DFT results

Pb2SrO2Br2 [C2/m] | LDA (remark: doubtful: it includes the strain energy of another functional's geometry) | heat of formation -1.9 eV atom⁻¹
CuBTe2 [I-42d] | PBEsol | heat of formation 0.2 eV atom⁻¹
ordered Ba0.5Ca0.5VNiSb2 [C222] | r²SCAN+rVV10 | heat of formation -0.5 eV atom⁻¹
NiCoV10 [C2/m] | r²SCAN | heat of formation -0.1 eV atom⁻¹
Sr2PtAl2Ga [P-6m2] | OFR2 | heat of formation -0.6 eV atom⁻¹
GaTa2Ge [R3m] | rev-vdW-DF2 | heat of formation 0.0 eV atom⁻¹
MgCd2ZnO4 [P3m1] | LDA (remark: doubtful: it includes the strain energy of another functional's geometry) | heat of formation -1.7 eV atom⁻¹
ordered Na1.5Li0.5O [P-4m2] | HSE06 | heat of formation -1.3 eV atom⁻¹
Ga5P2As3 [I-4m2] | LDA | heat of formation -0.3 eV atom⁻¹
PtSn2Te6 [P-3m1] | LDA | heat of formation -0.2 eV atom⁻¹
Pt2Au [C2/m] | HSE06 | heat of formation 0.1 eV atom⁻¹
SnCdTeO6 [P312] | LAK | heat of formation -1.6 eV atom⁻¹
Ag2PdZr [I4/mmm] | SevenNet-l3i5 (machine-learned potential) | heat of formation -0.2 eV atom⁻¹
ordered LiGaSe0.5Te1.5 [C2] | HSE06 | heat of formation -0.8 eV atom⁻¹
BiSrNa2F [P4/mmm] | HSE06 | heat of formation -1.6 eV atom⁻¹
YHfP2 [R-3m] | r²SCAN | heat of formation -1.7 eV atom⁻¹